Calculated properties

[r²SCAN] a-InGaO (In:Ga = 2:1), Ga atom (bonded to 5 O; 3.13 Å from the defect) at an O vacancy holding two H (charge 0; as two H on metals; the missing O was bonded to 3 In and 1 Ga; nearest metals Ga at 1.9 Å, In at 2.2 Å, In at 2.3 Å, In at 2.5 Å and In at 3.4 Å) (remark: not checked against measurements; a learned potential made the glass; with the core hole its sign may differ): Ga 1s binding energy shift without final-state effects, relative to the Ga average in the defect-free film = -0.13 eV, initial-state Ga 1s core-level shift (CLS) from the same atom's binding energy in the pristine structure = 0.07 eV
[r²SCAN] amorphous InGaZnO_x (In/Ga/Zn molar ratio 3/1/1), Ga atom (bonded to 4 O; 3.76 Å from the defect) at interstitial H (charge -1; as a hydroxyl; nearest metals Ga at 2.4 Å, Zn at 2.7 Å, Ga at 2.8 Å, Zn at 2.8 Å and Zn at 3.0 Å) (remark: not checked against measurements; a learned potential made the glass; it may ionize in a larger cell; metals trap two of the electrons, and in HSE06 such forms are almost never as stable as charge +1; includes a lasting rearrangement of the glass; without the cell's charged background, about 0.2 eV higher per unit of positive charge; with the core hole its sign may differ): Ga 1s binding energy shift without final-state effects, relative to the Ga average in the defect-free film = 0.49 eV, initial-state Ga 1s core-level shift (CLS) from the same atom's binding energy in the pristine structure = 0.17 eV
[r²SCAN] amorphous InGaZnO4 generated with a cooling rate of 3 K/ps, Ga atom (bonded to 4 O; 3.52 Å from the defect) at interstitial H (charge -1; as H on metal; nearest metals Zn at 1.7 Å, In at 2.0 Å, Ga at 2.4 Å, Zn at 3.0 Å and Ga at 3.1 Å) (remark: not checked against measurements; a learned potential made the glass; usually not the lowest form at this charge; without the cell's charged background, about 0.2 eV higher per unit of positive charge; with the core hole its sign may differ): Ga 1s binding energy shift without final-state effects, relative to the Ga average in the defect-free film = -0.15 eV, initial-state Ga 1s core-level shift (CLS) from the same atom's binding energy in the pristine structure = -0.19 eV
[r²SCAN] amorphous In-Ga-Zn oxide (In:Ga:Zn = 1:3:2), Ga atom (bonded to 4 O; 3.94 Å from the defect) at interstitial H (charge -1; as H on metal; nearest metals Ga at 1.5 Å, Zn at 2.6 Å, Ga at 3.0 Å, Ga at 3.0 Å and Ga at 3.1 Å) (remark: not checked against measurements; a learned potential made the glass; usually not the lowest form at this charge; without the cell's charged background, about 0.2 eV higher per unit of positive charge; with the core hole its sign may differ): Ga 1s binding energy shift without final-state effects, relative to the Ga average in the defect-free film = -0.10 eV, initial-state Ga 1s core-level shift (CLS) from the same atom's binding energy in the pristine structure = 0.05 eV
[r²SCAN] a-InGaO (In:Ga = 1:1), Ga atom (bonded to 4 O; 3.05 Å from the defect) at an O vacancy (charge 0; the missing O was bonded to 1 In and 3 Ga; nearest metals In at 1.5 Å, Ga at 1.6 Å, Ga at 2.7 Å, Ga at 2.7 Å and Ga at 3.1 Å) (remark: not checked against measurements; a learned potential made the glass; includes a lasting rearrangement of the glass; with the core hole its sign may differ): Ga 1s binding energy shift without final-state effects, relative to the Ga average in the defect-free film = 0.14 eV, initial-state Ga 1s core-level shift (CLS) from the same atom's binding energy in the pristine structure = -0.03 eV
[r²SCAN] a-InGaO (In:Ga = 3:1), Ga atom (bonded to 4 O; 3.86 Å from the defect) at an O vacancy (charge +2; the missing O was bonded to 4 In; nearest metals In at 2.3 Å, In at 2.3 Å, In at 2.5 Å, In at 3.0 Å and In at 3.2 Å) (remark: not checked against measurements; a learned potential made the glass; includes a lasting rearrangement of the glass; without the cell's charged background, about 0.2 eV higher per unit of positive charge; with the core hole its sign may differ): Ga 1s binding energy shift without final-state effects, relative to the Ga average in the defect-free film = -0.20 eV, initial-state Ga 1s core-level shift (CLS) from the same atom's binding energy in the pristine structure = -0.11 eV
[r²SCAN] amorphous InGaZnO_x (In/Ga/Zn molar ratio 1/1/2), Ga atom (bonded to 4 O; 2.84 Å from the defect) at an O vacancy holding one H (charge -1; as H on metal; the missing O was bonded to 2 In and 2 Zn; nearest metals In at 1.7 Å, Zn at 1.9 Å, Zn at 2.0 Å, Zn at 2.6 Å and Zn at 3.3 Å) (remark: not checked against measurements; a learned potential made the glass; it may ionize in a larger cell; metals trap two of the electrons, and in HSE06 such forms are almost never as stable as charge +1; includes a lasting rearrangement of the glass; without the cell's charged background, about 0.2 eV higher per unit of positive charge; with the core hole its sign may differ): Ga 1s binding energy shift without final-state effects, relative to the Ga average in the defect-free film = 0.14 eV, initial-state Ga 1s core-level shift (CLS) from the same atom's binding energy in the pristine structure = 0.03 eV
[r²SCAN] amorphous InGaZnO_x (In/Ga/Zn molar ratio 2/2/1), Ga atom (bonded to 6 O; 3.76 Å from the defect) at interstitial H (charge -1; as H on metal; nearest metals Zn at 1.9 Å, In at 1.9 Å, In at 2.1 Å, In at 3.2 Å and In at 3.3 Å) (remark: not checked against measurements; a learned potential made the glass; usually not the lowest form at this charge; without the cell's charged background, about 0.2 eV higher per unit of positive charge; with the core hole its sign may differ): Ga 1s binding energy shift without final-state effects, relative to the Ga average in the defect-free film = -0.53 eV, initial-state Ga 1s core-level shift (CLS) from the same atom's binding energy in the pristine structure = -0.20 eV